Calculated properties

bare W(110) surface, tricarbonyl(trimethylenemethane)ruthenium adsorbed on a full inhibitor layer of aniline (bound by aniline → C6H6N* + ½ H2; 2.7 per nm²), less one molecule per cell,, surface cell area 1.48 nm², p = 10 Pa by transition-state theory on optB88-vdW//r2SCAN+rVV10 (remark: not checked against measurements; with estimated vibrations) -> log10 of the equilibrium fractional coverage by the intact molecule, ignoring reactions (250 °C) 0.0
amorphous SiO2 with 4.1 OH per nm², triisobutylaluminium adsorbed on a full inhibitor layer of (dimethylamino)trimethylsilane (bound by SiMe3(NMe2) + H* → SiC3H9* + C2H7N; 2.8 per nm²), less one molecule per cell,, 1.45 nm² cell, gas at 10 Pa by transition-state theory on ωB97M-V//r2SCAN+rVV10 (remark: not checked against measurements; one patch of a glass that a learned potential made; the slab has a lower form; with estimated vibrations) -> log10 of the equilibrium fractional coverage by the intact molecule, ignoring reactions (250 °C) -5.4
bare a-HfO$_{2}$, tetrakis(dimethylamido)hafnium adsorbed on a full inhibitor layer of (dimethylamino)trimethylsilane (bound by SiMe3(NMe2) → SiC3H9* + C2H6N*; 0.8 per nm²), surface cell area 1.19 nm², p = 10 Pa by transition-state theory on HSE06-D3(BJ)//r2SCAN+rVV10 (remark: not checked against measurements; one patch of a glass that a learned potential made; with estimated vibrations) -> log10 of the equilibrium fractional coverage by the intact molecule, ignoring reactions (250 °C) -2.3
wurtzite CoO(0001) with 5.7 bridging OH per nm² (a model of cobalt's native oxide), MoO2Cl2 adsorbed on a full inhibitor layer of butylphosphonic acid (bound by BuPO3H2 → PC4H10O3* + H*; 2.8 per nm²), 1.40 nm² cell, gas at 10 Pa by transition-state theory on HSE06-D3(BJ)//r2SCAN+rVV10 (remark: not checked against measurements; with estimated vibrations) -> log10 of the equilibrium fractional coverage by the intact molecule, ignoring reactions (400 °C) -5.1
bare Cu(111) surface, dicarbonyl(cyclopentadienyl)cobalt adsorbed on a full inhibitor layer of acetic acid (bound by AcOH → C2H3O2* + ½ H2; 6.7 per nm²), surface cell area 1.48 nm², p = 10 Pa by transition-state theory on optB88-vdW//r2SCAN+rVV10 (remark: not checked against measurements; with estimated vibrations) -> log10 of the equilibrium fractional coverage by the intact molecule, ignoring reactions (250 °C) -8.6
bare TiN(100), MoO2Cl2 adsorbed on a full inhibitor layer of butanoic acid (bound by nPrCOOH → C4H7O2* + ½ H2; 5.6 per nm²), less one molecule per cell,, 1.78 nm² cell, gas at 10 Pa by transition-state theory on rev-vdW-DF2//r2SCAN+rVV10 (remark: not checked against measurements; it binds more strongly between the inhibitors; the adsorbed precursor is ionized, so this holds only at about one per cell; with estimated vibrations) -> log10 of the equilibrium fractional coverage by the intact molecule, ignoring reactions (400 °C) -8.7
bare Ru(0001) surface, tris(acetylacetonato)rhodium adsorbed on a full inhibitor layer of aniline (bound by aniline → C6H6N* + ½ H2; 1.9 per nm²), surface cell area 1.57 nm², p = 10 Pa by transition-state theory on rev-vdW-DF2//r2SCAN+rVV10 (remark: not checked against measurements; with estimated vibrations) -> log10 of the equilibrium fractional coverage by the intact molecule, ignoring reactions (250 °C) -7.9
OH-terminated disordered RuO$_{2}$ layer on Ru(0001) at 3.8 OH/nm², modelling native ruthenium oxide, tricarbonyl(1,3-cyclohexadiene)ruthenium adsorbed, surface cell area 1.57 nm², p = 10 Pa by transition-state theory on r2SCAN+rVV10 (remark: not checked against measurements; a lower, reacted state exists; one patch of a glass that a learned potential made) -> log10 of the equilibrium fractional coverage by the intact molecule, ignoring reactions (250 °C) -4.6